First-principles data

- spinel Co$_2$LiO$_4$: DFT (r2SCAN) a-axis length 7.925 Å
- Al$_3$Ga$_2$Mg$_2$ [C2/m], Ga-site In (In$_{Ga}$), on 1 of 8 sublattice sites: HSE03 near-Fermi-level density of states (DOS, window half-width ≈ 0.4 eV) 0.276 states/eV per atom
- Nb4Pd7Pt5 [Cm]: DFT (r2SCAN) cell volume per atom 15.5 A^3/atom
- Ca2Au3Al4Si2 [Cmmm], (110) surface, 8.1 Å film: MS0 E$_{vac}$ − E$_F$ 4.11 eV
- In$_5$PdZr [P4/mmm], Pd-site Ni (Ni$_{Pd}$), Ni doping level: 25%: DFT (PBEsol) near-Fermi-level density of states (DOS, window half-width ≈ 0.4 eV) 0.484 states/eV per atom
- NiRuMo(010) surface [P2$_1$/m], 10.6 Å thick film: BEEF-vdW (remark: doubtful: it includes the strain energy of another functional's geometry) surface energy γ 2.48 J m-2
- In$_6$Cu$_6$La [C2/m], In-site Sn (Sn$_{In}$) (site 2 of 3), on 1 of 12 sublattice sites: hybrid DFT (HSE06) near-Fermi-level density of states (DOS, window half-width ≈ 0.4 eV) 0.235 states/eV per atom
- BiAgF$_4$(110) surface [I4$_1$md], 10.8 Å thick film: BLYP (remark: doubtful: it includes the strain energy of another functional's geometry) surface energy γ 0.22 J m-2
- Y₂MnS₄ [Cmc2₁], O_S defect (site 4 of 4), substitution level 1/16: hybrid DFT (HSE06) (remark: not the ground state) ΔE$_{sub}$ -1.77 eV
- Ti3FeIr2 [P4/mmm], (110) surface, 6.2 Å film: DFT (PBEsol) net spin moment 0.10 μB/atom
- LiLa2CuO2S2 [P-4m2], neutral La vacancy, 32-atom cell: DFT (PBEsol) computed widest gap in the density of states around E$_F$ 2.528 eV, computed electronic gap between occupied and empty levels 0.000 eV
- aluminium, (0001) thin film, around 14 angstroms thick, outermost aluminum swapped out for silver: DFT (r2SCAN) E$_{vac}$ − E$_F$ 4.57 eV
- Ga$_2$InAsSb$_2$ [Imm2], As-site Si (Si$_{As}$), Si doping level: 20%: hybrid DFT (HSE06) (remark: doubtful: differences from other cells or methods may come from unequal k-meshes, smearings or other settings) computed widest gap in the density of states around E$_F$ 0.627 eV
- Ir$_2$Hf$_2$La [I4/mmm]: DFT (PBEsol) near-Fermi-level density of states (DOS, window half-width ≈ 0.4 eV) 0.778 states/eV per atom
- In$_2$Ni$_9$Sc [C2/m], In-site Pb (Pb$_{In}$), on 1 of 6 sublattice sites: vdW-DF-cx near-Fermi-level density of states (DOS, window half-width ≈ 0.4 eV) 1.208 states/eV per atom, degree of spin polarisation around E$_F$ -9.05 %, net magnetic moment of the simulation cell (spin only) 2.957 Bohr magnetons, maximum spin magnetic moment on a single atom 0.144 Bohr magnetons
- VCa$_3$N$_3$(001) surface [Cmcm], 12.5 Å thick film: DFT (PBEsol) ionization potential 2.94 eV